When L10 iron palladium is calculated with r²SCAN, the density is 9.84 g/cm³, the energy above competing phases is 2 meV/atom, the cohesive energy is 4.50 eV/atom and the states at Fermi level is 0.61 per eV per atom. We ran r²SCAN on Ga3 Ni12 Sn1 (space group P4/mmm) and found that its volume is 11.4 Å³ per atom. We ran r²SCAN on Cl4 Co1 K1 (space group C2/c) and found that its density is 2.56 g/cm³, its energy above competing phases is 44 meV/atom and its cohesive energy is 3.10 eV/atom. When NiO (space group P63/mmc) is calculated with HSE06, the formation energy is -1.40 eV per atom. When NiO (rock salt, Fm-3m) is measured, the formation enthalpy is -240 kJ/mol. When O6 Pb1 Ra2 W1 (space group C2/m) is calculated with r²SCAN, the density is 9.32 g/cm³, the energy above competing phases is 46 meV/atom and the cohesive energy is 5.57 eV/atom. When Cu4 Mn1 Sb2 (space group R-3m) is calculated with r2SCAN+rVV10, the formation energy is 0.06 eV per atom. When C2H6SBr2 (space group P21/m) is calculated with r2SCAN+D4, the volume is 14.1 Å³ per atom. We ran HSE06 on Rb2PtO2 (space group Immm) and found that its net magnetic moment is 0.00 μB per atom. When Al3 Lu1 Rh4 (space group Cmmm) is calculated with r²SCAN, the formation energy is -1.07 eV per atom. When Br4 K1 Li3 (space group Pmn2_1) is calculated with r²SCAN, the formation energy is -1.76 eV per atom. We ran r2SCANh on 4M-yttrium fluoroselenide and found that its formation energy is -3.26 eV per atom. When LaMg3As3 (space group R-3) is calculated with HSE06, the computed band gap is 1.62 eV.